B3LYP-D4/C-PCM with 12 explicit outer waters gives the aqueous [Hg(OH)$_{3}$]⁻ ion (T-shaped, singlet) an average Hg–OH bond length of 2.243 Å, a mean number of H-bonds donated by the solute to the outer waters of 3 and a ⟨n$_{HB}$⟩ accepted from outer-shell waters of 6.5.